Relaxed structures from a DFT study of the gas-phase oxidative addition Mo(C6H6)(CO)2 + CH4 → MoH(C6H6)(CH3)(CO)2

They can include metastable forms and fragments. Learned potentials proposed many of the starting structures.

A free molecule (9 C, 10 H, 1 Mo and 2 O atoms, singlet), relaxed in ωB97X-D3(BJ):
22
pbc="F F F"
Mo -0.087 -0.552 0.048
C -0.783 -0.219 -2.079
H -1.67 0.435 -2.1
H 0.014 0.271 -2.662
H -1.052 -1.14 -2.616
C 1.824 0.43 0.934
H 2.835 0.021 0.957
C 0.957 0.222 2.014
H 1.289 -0.39 2.855
C -0.403 0.631 1.942
H -1.089 0.404 2.758
C -0.811 1.502 0.87
H -1.819 1.917 0.852
C 0.095 1.797 -0.153
H -0.238 2.4 -1.001
C 1.373 1.175 -0.207
H 2.042 1.358 -1.047
C 0.851 -2.023 -0.909
O 1.397 -2.867 -1.46
C -1.852 -1.471 -0.016
O -2.873 -1.991 -0.053
H 0 -1.909 1.072

An intermediate (9 C, 10 H, 1 Mo and 2 O atoms, singlet), relaxed in ωB97X-D3(BJ):
22
pbc="F F F"
Mo 0.312 -0.339 -0.073
C -0.643 0.992 -1.7
H -0.133 1.552 -2.486
C -0.883 1.598 -0.456
H -0.577 2.631 -0.281
C -1.552 0.859 0.588
H -1.748 1.335 1.551
C -1.954 -0.466 0.364
H -2.451 -1.025 1.159
C -1.6 -1.127 -0.857
H -1.868 -2.172 -1.015
C -0.945 -0.393 -1.893
H -0.711 -0.879 -2.841
C 1.878 -0.723 -1.217
O 2.729 -0.963 -1.96
C 0.643 -2.107 0.756
O 0.76 -3.17 1.19
C 1.738 0.874 1.837
H 1.475 1.869 2.214
H 2.712 0.546 2.221
H 1.846 0.956 0.729
H 0.973 0.152 2.17
